Simulation summary

We ran r²SCAN+rVV10 on GeSbBr8 (R-3m) and found that its net moment is 0.0 μB/atom.

We ran r²SCAN+U+rVV10 on MnFe6In4AlO18 (Pnnm) and found that its gain of a non-collinear order over the lowest collinear one is 11.8 meV per magnetic atom, its gain of a non-collinear order with the crystal held is 14.0 meV per magnetic atom, its gain of a non-coplanar order over the lowest flat or collinear one is 0.0 meV per magnetic atom, its gain of the lowest order found, collinear or not, over the try's own is 11.8 meV per magnetic atom, its angle between the nearest spins that lie on no one line is 127 ° and its net moment per magnetic atom with spins free to turn is 0.43 μB.

We ran r²SCAN+rVV10 on Ge2Se5 (C2/c) (no spin) and found that its calculated band gap is 1.6 eV.

When Sc3Zr3OsSb2 (P-62m) is calculated with PBEsol, the net moment is 0.0 μB/atom.